DFT results

When the Nb<sub>4</sub>AlSiC<sub>2</sub>(11-20) surface [P-6m2, no. 187] (4.7 Å thick film) is calculated with PBEsol, the density of states N(E) averaged over approximately E<sub>F</sub> ± 0.2 eV is 0.501 states/eV per atom.

When the Pd<sub>7</sub>Ag<sub>6</sub>(10-11) surface [R-3m, no. 166] (4.4 Å thick film) is calculated with r2SCAN, the density of states N(E) averaged over approximately E<sub>F</sub> ± 0.2 eV is 0.849 states/eV per atom.